Simulation summary

r²SCAN run on AlSi₅As₈ [P-42m] finished: formation energy = -0.1 eV per atom
r²SCAN run on Pr₂Co₂B₂Cl [P-4m2] finished: formation energy = -0.8 eV per atom
r²SCAN run on CsSrPd₄ [F-43m] finished: formation energy = -0.3 eV per atom
PBEsol run on PdPt₆Ga₂ [P6₃/mcm] finished: formation energy = -0.3 eV per atom
r²SCAN run on BaIr₂Al₄ [I4/mcm], non-spin-polarized finished: formation energy = -0.7 eV per atom
r2SCAN+rVV10 run on HfSeS [I4/m] finished: formation energy = -1.6 eV per atom
r²SCAN run on PbCl2 [Fm-3m] finished: formation energy = -1.4 eV per atom; vs experiment: PbCl2 (Pnma): formation enthalpy = -359.4 kJ/mol (298 K)
HSE06 run on NaLa₁₆Cu₁₅O₁₆S₁₆ [I-42m] finished: formation energy = -2.2 eV per atom
HSE06+D3 run on BiInP2S6 [P21] finished: formation energy = -0.4 eV per atom
r²SCAN run on TmNiBC [P4/nmm] finished: formation energy = -0.7 eV per atom
r²SCAN run on ZrCoAs [Pnma] finished: formation energy = -0.9 eV per atom
r²SCAN run on ordered Rb₀.₈K₀.₂F [I4/m] finished: formation energy = -2.9 eV per atom